{"compound": "HfO₂ (hafnium oxide)", "space_group": "Pca2₁, No. 29", "system": "scandium on the hafnium site neighboring zirconium on the hafnium site, charge 0, spin 1/2, about C1 symmetry, nucleus: Hf with 7 O at 2.02 to 2.25 Å, 2.25 Å from the atom with the most spin", "method": "r²SCAN on HSE06 geometries", "remark": "the electron may be partly the host's own", "net unpaired spin inside the atomic Voronoi polyhedron [electrons]": -0.012}
{"compound": "amorphous InGaZnO_x (In/Ga/Zn molar ratio 1/3/6)", "system": "O atom (bonded to 4 Zn; 3.11 Å from the defect) at an O vacancy (charge 0; the missing O was bonded to 1 In, 1 Ga and 2 Zn; nearest metals Zn at 1.6 Å, Zn at 1.7 Å, In at 2.2 Å, Ga at 2.4 Å and Zn at 2.8 Å)", "method": "HSE06 on r²SCAN geometries", "remark": "such values missed their lab check; a learned potential made the glass", "¹⁷O NMR quadrupolar coupling parameter C_Q [MHz]": 2.91}
{"compound": "α-cristobalite SiO2(101) with 4.9 NH2 per nm²", "system": "N atom (in C6H18N3Zr; bonded to 2 C and Zr; one of 3 alike) of the adsorbed product of the step N-H* + Zr(NMe2)4 → N-Zr(NMe2)3* + HNMe2, coverage 0.61 per nm²", "method": "PBEsol ΔSCF on r²SCAN+rVV10 geometries", "remark": "not checked against measurements; one of several forms of this termination; the surface is metastable, as it has a lower form; the product may have lower forms", "N 1s binding energy shift with respect to N bound to 2 C and one Zr in gas-phase TDMAZr [eV]": -0.97}
{"compound": "Ge at the Σ9 (114)[1-10] symmetric tilt grain boundary in fcc Rh", "system": "one solute atom per 1.23 nm²", "method": "DFT (PBEsol)", "remark": "only its sign in r2SCAN was checked against measurements; the fracture surfaces are metastable", "solute-induced change in the work of separation per solute atom in the Rice-Wang model, solute staying where cleavage leaves it (negative = embrittling) [eV]": -1.10}
{"compound": "Si₂CN₄ (silicon carbodiimide nitride)", "space_group": "Aea2, No. 41", "system": "sulfur on the nitrogen site, on the 8b site with 1 C neighbours at a mean 1.21 Å", "method": "HSE06 hybrid DFT", "remark": "the carriers may be the host's own; a charge may not be stable; the host's gap may be too narrow; this method missed its lab check", "ε(-1/-2) − Ev [eV]": 4.96, "Ec − ε(-1/-2) [eV]": 0.82}
{"compound": "amorphous InGaZnO_x (In/Ga/Zn molar ratio 1/2/1)", "system": "O atom (bonded to 1 In, 2 Ga and 1 Zn; 3.43 Å from the defect) at interstitial H (charge +1; as a hydroxyl; nearest metals Ga at 2.3 Å, In at 2.6 Å, Ga at 2.8 Å, Ga at 2.8 Å and Ga at 2.9 Å)", "method": "HSE06 on r²SCAN geometries", "remark": "such values missed their lab check; a learned potential made the glass", "¹⁷O NMR quadrupolar coupling parameter C_Q [MHz]": 2.36}
{"compound": "bare MgO(100) slab", "system": "one impact of a neutral 5 eV H atom, incident along the normal, on a line that passes 1.09 Å from O at the top and 1.11 Å from Mg at the top, slab at 0 K, depths below the host's highest atom, negative above it", "method": "r²SCAN molecular dynamics", "remark": "one trajectory, not a mean", "distance between the projectile and the closest atom at time 11.9 fs [Å]": 0.81, "distance between the projectile and the closest atom at time 15.4 fs [Å]": 1.34, "distance between the projectile and the closest atom at time 55.2 fs [Å]": 0.90, "distance between the projectile and the closest atom at time 106.2 fs [Å]": 0.92, "distance between the projectile and the closest atom at time 156.6 fs [Å]": 0.89, "distance between the projectile and the closest atom at time 217.4 fs [Å]": 0.89}
{"compound": "amorphous InGaZnO_x (In/Ga/Zn molar ratio 3/2/1)", "system": "O atom (bonded to 2 In and 2 Ga; 3.78 Å from the defect) at interstitial H (charge +1; as a hydroxyl; nearest metals Ga at 2.5 Å, In at 2.6 Å, In at 2.8 Å, In at 3.1 Å and In at 3.3 Å)", "method": "r2SCAN meta-GGA", "remark": "not checked against measurements; a learned potential made the glass; without the cell's charged background, about 0.2 eV higher per unit of positive charge; with the core hole its sign may differ", "initial-state ΔBE(O 1s) vs. the O mean in the defect-free film [eV]": 1.10, "O 1s binding energy shift in the initial-state approximation, relative to the same atom without the defect [eV]": 0.36}
{"compound": "Ir(111), with a quarter layer of O in fcc hollows (2×2)", "system": "band of the bend of CH bonded to two C and Ir (the 6th highest in wavenumber of 6 such; 3 modes per cell) at the reacting site after the step RuCp2 → Ru(C5H5)* + C5H5*, 1.0 nm² cell", "method": "DFT (PBEsol)", "remark": "such values missed their lab check in r2SCAN+rVV10; the product may have lower forms", "mean harmonic wavenumber weighted by IR intensity [cm⁻¹]": 836}
{"compound": "beta-silicon nitride", "system": "oxygen on the nitrogen site neighboring a vacant nitrogen site, on the N site with 3 Si neighbours at a mean 1.73 Å and the N site with 3 Si neighbours at a mean 1.74 Å, net spin 0 μB at charge +2 and 1 μB at charge +1, in a metastable form at charge +2", "method": "r2SCAN meta-GGA", "remark": "one charge is never the lowest (negative U); the pair isn't bound at some charges; such energies were too low in their lab check", "photon energy of vertical emission on electron capture at charge +2, if radiative [eV]": 2.32, "vertical optical transition energy for hole ionization at q = +2 [eV]": 2.67}
{"compound": "interfacial diffusion of O at the Ir(111)/TaN(0001) coincidence interface with N-terminated WC-type TaN", "system": "matched at 16:13 surface cells, rotated by 13.9°, TaN strained by 2.7% and 2.7%", "method": "r2SCAN meta-GGA", "remark": "this method missed its lab check; an idealized interface; metastable, as the host can rebuild around the defect; some host atoms leave their sites in the lowest form", "Em(O_i) along [1̄01] [eV]": 1.67, "Em(O_i) along [12̄1] [eV]": 1.67}
{"compound": "SiH₂I₂ on Si-terminated MnP-type RhSi(011) (cell axes b < a < c) pre-covered with 8.2 I/nm²", "system": "1.58 nm² cell", "method": "rev-vdW-DF2", "I–Si bond length in the adsorbate [Å]": 2.46, "Si–H bond length in the adsorbate [Å]": 1.49}
{"compound": "amorphous HfO2 on amorphous In2O3", "system": "In atom (bonded to 5 O at 2.13 to 2.23 Å; 4.7 Å from the defect's centre; 6.1 Å into the amorphous In2O3 from the other interface) at N on O's site with added H (charge +6; 4.6 Å into the amorphous In2O3 from the interface) in a stack", "method": "PBEsol ΔSCF on HSE06 geometries", "remark": "atoms' shifts narrowly missed their lab check; one small model of the interface; includes a wider rearrangement of the stack; an unsure alignment; atoms move off their sites", "ΔEB(In 3d) referenced to the average line position inside the a-In₂O₃ layer without the defect [eV]": 0.73, "initial-state term of the In 3d XPS chemical shift, measured from the mean peak position within the amorphous In₂O₃ layer of the model without the defect [eV]": 0.79, "final-state term in ΔEB(In 3d), taking the interior mean of the defect-free amorphous In₂O₃ as zero [eV]": -0.06}
{"compound": "amorphous InGaZnO_x (In/Ga/Zn molar ratio 2/1/3)", "system": "O atom (neighbours In at 2.08 Å (which has 5 O), In at 2.09 Å (4 O), In at 2.18 Å (6 O); 2.61 Å from the defect) at an O vacancy (charge 0; the missing O was bonded to 3 In and 1 Zn; nearest metals In at 1.7 Å, Zn at 1.9 Å, In at 2.5 Å, In at 2.6 Å and In at 3.2 Å)", "method": "r2SCAN meta-GGA", "remark": "not checked against measurements; a learned potential made the glass; includes a lasting rearrangement of the glass; with the core hole its sign may differ", "initial-state ΔBE(O 1s) vs. the O mean in the defect-free film [eV]": -0.82, "O 1s binding energy shift in the initial-state approximation, relative to the same atom without the defect [eV]": -0.60}
{"compound": "fluorinated m-HfO₂(1̄11) with 18.3 F/nm²", "system": "top Hf atom (originally bonded to 6 F; already out on the surface, 6.3 Å from its lattice site) carrying 2 NMe3, in a rebuilt form of the surface, 1.31 nm² cell", "method": "r²SCAN+rVV10", "remark": "includes a rearrangement of the surface; the surface has many rebuilt forms, and lower ones may exist; the surface is metastable, as it has a lower form", "Hf Bader charge [e]": 2.80, "total Bader charge of the ligands [e]": 0.32, "outward shift of the Hf atom [Å]": -0.04, "shortest Hf–surface bond length [Å]": 2.12, "residual coordination number of the Hf atom to the surface": 3}
{"compound": "individual platinum atom on otherwise adsorbate-free germanium (100) with rows of buckled dimers forming a p(2×2) structure", "method": "r²SCAN+rVV10", "remark": "this method missed its lab check on metal adatoms; a lower site may have been missed; one such structure, met by chance", "adsorption energy from the free atom, once it has entered or rearranged the surface [eV]": -5.711}
{"compound": "atomic O on the W(110) surface", "system": "the most weakly bound atom of an adsorbed layer of 5.3 O atoms/nm² (3 per cell), with the others left on the surface, most stable site", "method": "rev-vdW-DF2", "h_O above the clean-surface top atomic plane [Å]": 1.25, "O–W NN distance [Å]": 2.04, "r(O···O) to the closest other O in the layer [Å]": 2.77, "net Bader charge of O [e]": -1.06}
{"compound": "the reaction Co(acac)* + H* → Co* + Hacac* on Co/Si-terminated CoSi2(110)", "system": "Hacac: acetylacetone (enol), acac: acetylacetonate", "method": "harmonic transition-state theory on RPBE//rev-vdW-DF2", "remark": "the saddle is only one stage's, and another may be higher; DFT didn't follow the whole path", "base-10 logarithm of the per-site forward rate constant in s⁻¹ at 200 °C and unit coverages": -1.5, "base-10 logarithm of the per-site forward rate constant in s⁻¹ at 300 °C and unit coverages": 1.1, "base-10 logarithm of the per-site forward rate constant in s⁻¹ at 400 °C and unit coverages": 2.9, "log10 of the reverse rate coefficient in s⁻¹ per surface site at 300 °C, for unit coverages of the reacting species": 0.6}
{"compound": "step AlH(CH₃)₂* → AlH(CH₃)* + CH₃* on the (001) surface of η2-CuAl (b < c < a) with Al/Cu termination", "method": "harmonic transition-state theory on optB88-vdW//rev-vdW-DF2", "remark": "the same calculation in rev-vdW-DF2 missed its lab check on barriers; no saddle was found on the path", "log10 of the rate constant of the forward reaction in s⁻¹ at 200 °C": 12.6, "log10 of the rate constant of the forward reaction in s⁻¹ at 300 °C": 13.0, "log10 of the rate constant of the forward reaction in s⁻¹ at 400 °C": 13.1, "log10 of the reverse rate coefficient in s⁻¹ per surface site at 300 °C, for unit coverages of the reacting species": 8.5, "log10 of the reactive sticking coefficient at 300 °C": 0.0}
{"compound": "subsurface interstitial O under the ferromagnetic Co(0001) surface", "system": "the most weakly bound atom of an adsorbed layer of 4.2 O atoms/nm² (2 per cell), with the others left on the surface, most stable site 2.15 to 4.3 Å deep", "method": "rev-vdW-DF2", "O vib. freq. (fixed host, min. of 3 modes) [cm⁻¹]": 470, "intermediate frequency among the three frozen-host vibrational modes of the oxygen atom [cm⁻¹]": 487, "O vibrational frequency (highest of three modes, frozen lattice) [cm⁻¹]": 494}
{"compound": "corundum (alumina)", "system": "interstitial tantalum, charge +1, spin 1, about S6 symmetry, nucleus: Al with 6 O at 1.82 to 2.01 Å, 2.87 Å from the atom with the most spin, mean of 6 alike", "method": "HSE06 hybrid DFT", "remark": "the sign means little, as η is near 1", "²⁷Al CQ [MHz]": 3.27, "ηQ": 0.96}
{"compound": "GaP (gallium phosphide)", "system": "antisite phosphorus on the gallium sublattice, charge 0, C3v symmetry", "method": "r2SCAN meta-GGA", "average P–P bond length over 3 bonds to the defect P in a 64-site supercell with one k-point [Å]": 2.226, "net μ_spin [μB]": 0}
{"compound": "cyclo[CH(SiH₂)CHCHCHCH](ads) → cyclo[CH(SiH)CHCHCHCH](ads) + H(ads) on Mo/Si-terminated MoSi₂(110) (tetragonal phase)", "method": "harmonic transition-state theory on rev-vdW-DF2", "remark": "this method missed its lab check on barriers", "log10 of the rate constant of the forward reaction in s⁻¹ at 200 °C": 11.1, "log10 of the rate constant of the forward reaction in s⁻¹ at 300 °C": 11.5, "log10 of the rate constant of the forward reaction in s⁻¹ at 400 °C": 11.8, "log10 of the reverse rate coefficient in s⁻¹ per surface site at 300 °C, for unit coverages of the reacting species": 11.6}
{"compound": "amorphous Ga2O3", "system": "O atom (neighbours Ga at 1.85 Å (which has 4 O), Ga at 1.88 Å (4 O), Ga at 1.88 Å (2 O); 2.6 Å from the defect) at an O vacancy holding one H (charge 0; as H on metal; the missing O was bonded to 3 Ga; nearest metals Ga at 1.9 Å, Ga at 2.2 Å, Ga at 2.3 Å, Ga at 3.0 Å and Ga at 3.5 Å)", "method": "HSE06 on r²SCAN geometries", "remark": "not checked against measurements; a learned potential made the glass; this form is never the stable one in HSE06", "¹⁷O isotropic hyperfine coupling constant [MHz]": -81.0, "¹⁷O HFC tensor principal value of least magnitude [MHz]": -71.0, "¹⁷O hyperfine principal value (intermediate in magnitude) [MHz]": -71.0, "¹⁷O hyperfine coupling Azz (largest-magnitude principal value) [MHz]": -100}